Computed values

According to DFT-r2SCAN, Al3 Ca2 Zn5 (P4̄m2) has a Ca 3d PDOS at EF (states/eV/Ca atom) of 0.52, a Zn 3d PDOS at EF (states/eV/Zn atom) of 0.010 and an Al 3p PDOS at EF (states/eV/Al atom) of 0.39.